We ran DFT (PBEsol) on NiCo₅Ir in I4mm and found that its calculated band-gap energy is 0.0 eV.

When the point defect V_Mg[0] in Pd₂YMg in P4/mmm (pure-element reservoirs, 32-atom supercell) is calculated with OFR2 (remark: doubtful: it includes the strain energy of another functional's geometry), the defect formation energy is 2.1 eV.